{"formula": "the transition state of the gas-phase abstraction Ta(CH3)3Cl2 + GeH3 → Ta(CH3)3Cl + GeH3Cl", "case": "doublet path", "xc": "ωB97X-D3(BJ)", "remark": "a structure keeps a stray imaginary mode", "Ta-Cl distance (breaking bond) [Å]": 2.63, "Ta-Cl Mayer bond order (breaking bond)": 0.39, "Ge-Cl distance (forming bond) [Å]": 2.23, "Ge-Cl Mayer bond order (forming bond)": 0.79}